* H/Si0.5Ge0.5(100)-(2×1) at a coverage of one H on each dimer atom, etch step (*GeH)(*Si)2SiH + H2O2(g) → (*GeH)(*Si)SiH(OH) + *Si(OH) (H2O2 breaking the Si-Si back bond), at the Si that starts bonded to H at 1.49, Si at 2.35, Si at 2.36 and Ge at 2.46 Å, whose 2.36 Å bond breaks, 1.22 nm² cell: RPBE//r²SCAN+rVV10 (remark: not checked against measurements; one random arrangement of the alloy) reaction energy from separated reactants to product -3.29 eV